Calculated properties

Q: What does LC-ωPBE-D3(BJ)/SMD//B3LYP-D4 give for F⁻-mediated splitting of Zr(OH)3-OZr(OH)3 (ZrO2 model cluster) at its Zr–O bond under aqueous conditions (microsolvated by 2 extra waters, 1 mol/L etchant, metal binds the entering ligand first) (remark: this method missed its lab check; the change with temperature is unreliable; the metal has fewer neighbors than in many solids, so may react far more easily than its film; the metal may hold too few waters; ωB97M-V's barriers on metals are below measured ones; forms with a further bridge, which can be much lower, were left out)?
A: The log10 of the Eyring rate constant per bond (s⁻¹) at 80 °C and 1 M etchant is 4.8.

Q: What does rev-vdW-DF2 give for the band of the O-H stretch of OH bonded to Hf (one mode per cell) at the reacting site after the step O-H* + O-Hf(OH)3* → (O)2Hf(OH)2* + H2O (earlier: HfCl4 binds at O-H and loses Cl as HCl, then H2O replaces the grafted group's Cl with OH, releasing HCl (three times)) on hydroxylated α-Al2O3(0001), with 15.3 bridging OH per nm² (1.4 nm² cell) (remark: not checked against measurements; the product may have lower forms)?
A: The I_IR per cell (E ⊥ surface) is 44 km/mol.

Q: What does optB88-vdW on rev-vdW-DF2 geometries give for an ordered monolayer of the thiol C11H24OS (R-SH → RS* + ½ H2, R = 11-hydroxyundecyl) on adsorbate-free Ni(111) surface (Γ = 4.81 molecules nm⁻², 1/cell) (remark: not checked against measurements)?
A: The reaction energy per molecule relative to the uncoated surface and gas-phase molecules (negative = favorable) is -2.93 eV.

Q: What does PBEsol on r2SCAN geometries give for vacancy-mediated cadmium diffusion in tantalum carbide [Fm-3m] (Ta-site substitutional–vacancy pair, vacancy also on the Ta site) (remark: the same calculation in r2SCAN missed its lab check; an upper bound)?
A: The extrinsic diffusion activation energy (fixed vacancy concentration) is 5.42 eV.

Q: What does transition-state theory on r2SCAN+rVV10 give for the reaction Ge-Se + H2O → Ge-OH + H-Se of one molecule with one Ge-Se bond in glassy GeSe2 (scission of a representative 2.4 Å bond, with 4 Se around the attacked germanium and 2 Ge subtending 101° at the leaving selenium) (remark: not checked against measurements; a learned potential made the glass; the highest of 2 saddles; no tunnelling or back reaction)?
A: The log10 of the frequency factor in s⁻¹ at 900 °C, zero-point term included is 10.8.

Q: What does PBEsol at r2SCAN's lattice give for N on P's site next to a vacancy of Ga in zinc-blende GaP [F-43m] (charge -1, C3v symmetry, local vibrational mode: the highest of 2, 2-fold degenerate) (remark: the cell may be too small)?
A: The harmonic vibrational frequency (64-site supercell, single k-point) is 640 cm-1.

Task: estimate the HSE06 result for Zr(Hf)–La(Hf) in baddeleyite-type hafnium oxide (total magnetic moment 1 μB for q = 0 and 0 μB for q = -1) (remark: such energies were too low in their lab check).
Answer: vertical PL energy, conduction band electron captured by the defect at q = 0 3.41 eV

Task: estimate the BEEF-vdW + harmonic transition-state theory on rescaled rev-vdW-DF2 geometries and vibrations result for H diffusion away from the bulk at the Al-terminated Al3Ti(110) surface (10.0 H atoms per nm² adsorbed (7 per cell), weakest-bound atom only, from its most stable site no deeper than 2.15 Å to the most stable adsorption site, remaining H left on the surface, over-the-barrier only) (remark: not checked against measurements).
Answer: log₁₀[k(200 °C)/s⁻¹] 11.7, log₁₀[k(300 °C)/s⁻¹] 12.0 and log₁₀[k(400 °C)/s⁻¹] 12.2

Q: What does r2SCAN ΔSCF on r2SCAN+rVV10 geometries give for a surface O atom (bonded to 5 La; 3.3 Å below the adsorbate-free surface's top heavy atom) beside reacted F2 (split into 2 × F (on La)) on hydroxylated (0001) slab of hexagonal La2O3 (OH coverage: 10.0 nm⁻²) (coverage = 0.83/nm2) (remark: its lab check passed, but had no case like this; one of several forms of this termination; the surface is metastable, as it has a lower form; other products may be lower; a little less sure, as it converged slowly)?
A: The E_B(O 1s) (adsorbate-free surface E_vac = 0, calibrated to one experimental line) is 531.86 eV.

Task: estimate the PBEsol result for V_O in rutile germanium dioxide (uncharged) (remark: a lower structure may have been missed; this charge state may not be the stable one).
Answer: distance of the 2 nearest-neighbour Ge atoms from the vacant lattice site 1.80 Å, radial distance r from the vacancy centre (3rd nearest Ge atom) 2.06 Å and distance from the vacancy to the nearest O atom 2.52 Å

Task: estimate the PBEsol on r2SCAN geometries result for an excess Ta atom in non-crystalline Ni55W45 (relaxed from the largest voids, site-averaged) (remark: not checked against measurements; a learned potential made the glass).
Answer: solution energy with respect to elemental bulk Ta -0.01 eV and solution energy at the easiest hop's saddle against bulk Ta 2.53 eV

Task: estimate the HSE06 on r2SCAN geometries result for an In atom (bonded to 5 O; to 6 O without the defect; 1.98 Å from the defect) at an O vacancy (charge 0; the missing O was bonded to 3 In and 1 Ga; nearest metals In at 1.7 Å, In at 2.0 Å, In at 2.4 Å, Ga at 2.4 Å and Ga at 3.4 Å) in a-InGaO (In:Ga = 1:1) (remark: such values missed their lab check, which had only other elements; a learned potential made the glass).
Answer: QCC C_Q for In-115 -182 MHz